Formula, Space group, Method, Result
beta-pyrochlore RbOs2O6, -, PBE+D3, site-resolved spin magnetic moment of Os 0.00 μB
ZrSe3, P21/m, revPBE, E_f -1.0 eV atom⁻¹